β-Ga2O3 (C2/m), Li on Ga's site next to a vacancy of O, on the Ga site with 4 O neighbours at a mean 1.84 Å and the O site with 3 Ga neighbours at a mean 1.91 Å, net spin 1 μB at charge +1 and 0 μB at charge 0 / DD-r2SCAN + one-dimensional multiphonon theory with HSE06 coupling (remark: the host also self-traps holes; from an extrapolated curve; such values missed their lab check badly, and real capture can be far faster) / direct multiphonon capture cross-section at 300 K (hole capture at charge 0): 3.1e-15 cm²
the reaction Ir(CH2CHCHCH2)(Cp)* + O* → Ir(cyclo[CCHCHCHCH])(CH2CHCHCH2)* + OH* on Ir(211) precovered with 7.7 O per nm², 1.82 nm² cell / rev-vdW-DF2 / C-H distance in the transition state (breaking bond): 1.29 Å / H-O distance in the transition state (forming bond): 1.31 Å / magnitude of the transition state's imaginary frequency (rigid slab): 1210 cm-1 / net Bader charge on the adsorbate in the transition state: -0.16 e / zero-point correction to the forward barrier: -0.16 eV
clean AlN(10-10) surface, ordered monolayer of the carboxylic acid C7H6O2 (R-COOH → RCOO* + H*, R = phenyl, H* on a surface anion), coverage 3.24 molecules nm⁻², 1 per surface cell / optB88-vdW on rev-vdW-DF2 geometries (remark: this kind of calculation missed its lab check; such changes were mostly too negative) / change in work function on coating (the step in the vacuum level, with no band bending): -1.77 eV
isolated slab with 6 metal-atom layers built from bulk P42/nmc ZrO2 in the (101) orientation, orientation given for a 3.6 × 3.6 × 5.2 Å bulk cell, uncapped, scandium doping in the second cation plane, 2 Sc in place of Zr with 1 oxygen vacancy per 45 Å² cell / r2SCAN on r2SCAN+rVV10 geometries (remark: not checked against measurements; the doped film is only metastable) / solution energy (taking up bixbyite Sc2O3 and giving off monoclinic ZrO2): -0.001 eV per Sc / change on doping in the vacuum-level step (face near the dopants minus far face): -0.92 eV
NiSi(010) (Pnma, b < a and b < c) with 10.6 O atoms per nm² adsorbed on the clean surface, reaction 1/2 O2(g) → O(surface), 1.13 nm² surface cell / RPBE//r2SCAN+rVV10 (remark: not checked against measurements; a rebuilt layer, which a real surface needn't reach; the starting surface has a lower form) / mean reaction energy (from zero up to this coverage): -3.46 eV / mean reaction energy (from 7.1 per nm² up to this coverage): -3.73 eV
MoP (P-6m2), Ti migration by the vacancy mechanism, on Mo's site, paired with a vacancy of Mo, rich limits set by the pure elements or spontaneous vacancies, ignoring other compounds / PBEsol on r2SCAN geometries (remark: the same calculation in r2SCAN missed its lab check; a structure wasn't relaxed in its final electronic state; a saddle isn't fully relaxed; diffusion in real samples may be far faster) / activation energy of diffusion with equilibrium vacancies (Mo-rich): 6.55 eV / activation energy of diffusion with equilibrium vacancies (P-rich): 5.03 eV
non-crystalline In–Ga–Zn oxide with [In]:[Ga]:[Zn] = 3:1:1, O atom (bonded to 3 In and 1 Zn; 2.78 Å from the defect) at an O vacancy (charge 0; the missing O was bonded to 1 In and 2 Ga; nearest metals In at 1.4 Å, Ga at 1.8 Å, Ga at 2.3 Å, In at 3.5 Å and In at 3.5 Å) / LAK on r2SCAN geometries (remark: such values missed their lab check; a learned potential made the glass; it may ionize in a larger cell) / quadrupole coupling C_Q of ¹⁷O: 3.20 MHz
(0001)-oriented α-quartz SiO2 taken from a bare surface of siloxane bridges to a loading of 7.0 adsorbed HCl per nm², 1.44 nm² surface cell / HSE06//r2SCAN+rVV10 (remark: a rebuilt layer, which a real surface needn't reach) / shift of the vacuum level from the unmodified surface (against the potential deep in the slab): -0.46 eV
bare bixbyite In2O3(111), surface In atom (bonded to 5 O, and to O of the adsorbate; 1.0 Å below the adsorbate-free surface's top heavy atom; one of 2 alike) beside intact adsorbed acetylacetone (enol), coverage 0.56 per nm² / r2SCAN ΔSCF on r2SCAN+rVV10 geometries (remark: at best metastable, as a reacted form is lower) / core-level In 3d5/2 binding-energy shift (relative to the substrate's own line): 0.08 eV / initial-state part of the In 3d5/2 shift (relative to the substrate's own line): -0.08 eV / final-state (screening) part of the In 3d5/2 shift (relative to the substrate's own line): 0.16 eV
elementary step HCOOH* ⟶ HCOO* + H* on a Ru(0001) surface precovered with trimethylenemethane, C(CH2)3, at 2.9 nm⁻², 1.02 nm² cell, tmm: trimethylenemethane / RPBE//rev-vdW-DF2 (remark: the barrier may be too high, as the path starts above the reactants' lowest state; the reactant is unbound in this method, so this means little) / activation barrier from the adsorbed reactant: 0.20 eV
amorphous In-Ga-Zn oxide (In:Ga:Zn = 2:1:2), Zn atom (bonded to 4 O; 3.48 Å from the defect) at an O vacancy with one H 2.9 Å away (charge -1; as H on metal; the missing O was bonded to 2 Ga and 1 Zn; the metals nearest to the vacant site are In at 2.1 Å, In at 2.1 Å, Zn at 2.2 Å, Zn at 3.3 Å and Ga at 3.4 Å) / LAK on r2SCAN geometries (remark: such values missed their lab check; a learned potential made the glass; it may ionize in a larger cell; metals trap two of the electrons, and in HSE06 such forms are almost never as stable as charge +1; includes a lasting rearrangement of the glass) / quadrupole coupling C_Q of ⁶⁷Zn: 21.2 MHz
Si dangling bond (backed by three Si) with added NH2 near the interface of nitrided SiO2 on Si(001), depth in Si = 1.4 Å, relative to interface 1 / hybrid DFT (HSE06) (remark: one site in one model; the site was built around H, so may be tight; a lower structure may be missing; its depth differs with its charge; not checked against measurements) / passivation reaction energy (negative if exothermic) exchanging atoms with N2 molecules and H2 molecules (Fermi level at mid-gap of Si): -2.26 eV / passivation reaction energy (negative if exothermic) from NH3, releasing 1/2 H2 (Fermi level at mid-gap of Si): -1.14 eV
ZnGaInO4 (P2/m), Sn incorporated on the In sublattice adjacent to N incorporated on the O sublattice, ordered cations, In-site coordination 6 O (2.19 Å mean) and O-site coordination 3 In + 1 Zn (2.12 Å mean), magnetic moment 2 μB at charge +2 and 1 μB at charge +1, metastable structure in charge state +1 / hybrid DFT (HSE06) (remark: one charge is never the lowest (negative U); the pair isn't bound at some charges) / mass-weighted displacement ΔQ between the charge states (+2/+1): 2.93 amu^½ Å / largest displacement of an atom between the charge states (+2/+1): 0.15 Å
amorphous indium-zinc oxide (1:2 In:Zn), O atom (bonded to 3 In and 1 Zn at 2.07 to 2.33 Å), no defects, quench #7 / r2SCAN with semicore states (remark: such values missed their lab check; a learned potential made the glass) / quadrupole coupling C_Q of ¹⁷O: -1.49 MHz
monoclinic HfO2 (P21/c), Ti on Hf's site next to interstitial O, charge -1, spin 1/2, about C1 symmetry, nucleus: O with 3 Hf at 2.05 to 2.10 Å, 4.43 Å from the atom with the most spin / PBEsol on HSE06 geometries (remark: this charge is never the stable one) / isotropic ¹⁷O hyperfine coupling a: -4.98 MHz / axial ¹⁷O hyperfine coupling b (A∥ = a + 2b): -4.50 MHz / net spin on the atom (in its Voronoi cell): 0.028 electrons
Sn at the coincidence interface of Ru(0001) with Ti(0001), substituting on the most compressed Ru site, one solute atom per 1.01 nm², matched at 16:13 surface cells, rotated by 13.9°, Ti strained by 2.2% and 2.2% / DFT (r2SCAN) (remark: not checked against measurements; an idealized interface, with no sites tried inside the Ti) / segregation energy from a substitutional site in bulk Ru (negative if bound): -0.02 eV
regular Ge-Ge bond with added H and F near the interface of GeO2 on Ge(001), depth in Ge = 1.1 Å, relative to interface 1 / DFT (r2SCAN) (remark: one site in one model; not checked against measurements) / binding energy (positive if bound) relative to a free H atom and a free F atom (charge 0 before and after): 6.16 eV / binding energy (positive if bound) relative to a free H atom and a free F atom (Fermi level at the VBM of Ge): 6.16 eV / binding energy (positive if bound) relative to a free H atom and a free F atom (Fermi level at mid-gap of Ge): 6.16 eV / binding energy (positive if bound) relative to a free H atom and a free F atom (Fermi level at the CBM of Ge): 6.16 eV
single P atom on a pristine freestanding 1H-WSe2 monolayer / RPBE-D3(0) on r2SCAN+rVV10 geometries (remark: r2SCAN+rVV10 missed the one such barrier measured; bonds of the sheet break open; a trap on the path costs more to leave; the atom probably desorbs more easily than it passes; partly strain, at r2SCAN+rVV10's lattice constant) / barrier to pass through the sheet from where it lands: 1.91 eV
Ti₁/h-BN monolayer (single adatom) / transition-state theory on PBEsol with r2SCAN+rVV10's prefactor (remark: the same calculation in r2SCAN+rVV10 missed its lab check on barriers) / rate per path of hopping in the easiest direction (25 °C): 9.9e+07 s⁻¹ / rate per path of hopping in the easiest direction (100 °C): 8.8e+08 s⁻¹ / rate per path of hopping in the easiest direction (250 °C): 1.1e+10 s⁻¹ / rate per path of hopping in the easiest direction (400 °C): 4.2e+10 s⁻¹
zinc-blende GaP, Va_P-mediated Se_P diffusion, path: the lowest for long-range travel, charge -2 / DFT (r2SCAN) (remark: a rival form or path lies close; not checked against measurements) / migration barrier at a hydrostatic volume change of -1.5%: 3.050 eV / migration barrier at a hydrostatic volume change of +1.5%: 3.092 eV / migration barrier at +2% biaxial strain in the (001) plane in the most favourable orientation: 3.071 eV / migration barrier at -1% strain under uniaxial stress along [110] in the most favourable orientation: 3.003 eV / migration barrier at +1% strain under uniaxial stress along [110] in the most favourable orientation: 3.016 eV
ferroelectric TaLiO3 (R3c), Ag incorporated on the Li sublattice / hybrid DFT (HSE06) (remark: a further charge may be stable) / highest stable charge: 4 e / lowest stable charge: 0.00 e
amorphous gallium-zinc oxide (1:1 Ga:Zn), Zn atom (bonded to 4 O; 3.15 Å from the defect) at interstitial H (charge -1; as H on metal; nearest metals Zn at 1.7 Å, Ga at 1.8 Å, Zn at 3.1 Å, Zn at 3.2 Å and Ga at 3.2 Å) / LAK on r2SCAN geometries (remark: such values missed their lab check; a learned potential made the glass; usually not the lowest form at this charge; the sign means little, as η is near 1) / quadrupole coupling C_Q of ⁶⁷Zn: 25.1 MHz
β-phase Si3N4 (0001) surface with areal densities of 6.0 NH2/nm² and 6.0 NH/nm², band of the N-H stretch of weakly hydrogen-bonded NH bonded to two Si (the higher in wavenumber of 2 such; one mode per cell) at the reacting site before the step N-HfCl3* + NH3 → N-HfCl2(NH2)* + HCl (earlier: HfCl4 binds at N-H and loses Cl as HCl), cell area 1.5 nm² / rev-vdW-DF2 (remark: such values missed their lab check in r2SCAN+rVV10) / harmonic wavenumber: 3389 cm-1
amorphous In-Ga-Zn oxide (In:Ga:Zn = 2:3:1), Ga atom (bonded to 4 O; to 5 O without the defect; 2.66 Å from the defect) at an O vacancy holding two H (charge +2; as one H on metal and a hydroxyl; the missing O was bonded to 2 In and 2 Ga; nearest metals Ga at 1.9 Å, Ga at 2.4 Å, In at 2.5 Å, In at 3.0 Å and In at 3.4 Å) / LAK on r2SCAN geometries (remark: such values missed their lab check; a learned potential made the glass) / quadrupole coupling C_Q of ⁷¹Ga: -12.7 MHz